Calculated properties

amorphous InGaO_x (In/Ga = 1/2), Ga atom (neighbours O at 1.80, 1.83 and 2.02 Å; H at 1.55 Å; nearest metal In at 2.99 Å; 1.55 Å from the defect) at an O vacancy holding two H (charge 0; as two H on metals; the missing O was bonded to 2 Ga; nearest metals Ga at 1.7 Å, Ga at 1.9 Å, Ga at 2.6 Å, In at 3.4 Å and In at 3.5 Å) by LAK on r2SCAN geometries (remark: such values missed their lab check; a learned potential made the glass; includes a lasting rearrangement of the glass) => ⁷¹Ga quadrupolar coupling constant C_Q 38.0 MHz, asymmetry ηQ of the quadrupole coupling tensor 0.60
amorphous In-Ga-Zn-O (In:Ga:Zn = 1:1:2), Ga atom (bonded to 4 O; 3.82 Å from the defect) at an O vacancy holding one H (charge +1; as H on metal; the missing O was bonded to 1 In, 1 Ga and 2 Zn; nearest metals Ga at 1.8 Å, Zn at 2.2 Å, In at 2.5 Å, Zn at 2.9 Å and Ga at 3.2 Å) by LAK on r2SCAN geometries (remark: such values missed their lab check; a learned potential made the glass) => ⁷¹Ga quadrupolar coupling constant C_Q -11.2 MHz
amorphous Ga-Zn oxide (Ga:Zn = 5:1), Ga atom (with a share of the trapped electrons; neighbours O at 1.84, 1.97 and 1.98 Å; nearest metal Ga at 2.41 Å; 3.88 Å from the defect) at interstitial H (charge -1; as a hydroxyl; nearest metals Ga at 2.4 Å, Ga at 2.6 Å, Ga at 2.7 Å, Zn at 3.0 Å and Ga at 3.2 Å) by HSE06 on r2SCAN geometries (remark: such values missed their lab check; a learned potential made the glass; metals trap two of the electrons) => ⁷¹Ga quadrupolar coupling constant C_Q -33.9 MHz, asymmetry ηQ of the quadrupole coupling tensor 0.50
a-Ga2O3, Ga atom (bonded to 4 O; 3.20 Å from the defect) at an O vacancy (charge +2; the missing O was bonded to 3 Ga; nearest metals Ga at 1.9 Å, Ga at 2.2 Å, Ga at 2.9 Å, Ga at 3.0 Å and Ga at 3.2 Å) by r2SCAN meta-GGA (remark: such values missed their lab check; a learned potential made the glass; includes a lasting rearrangement of the glass) => ⁷¹Ga quadrupolar coupling constant C_Q 20.7 MHz, asymmetry ηQ of the quadrupole coupling tensor 0.43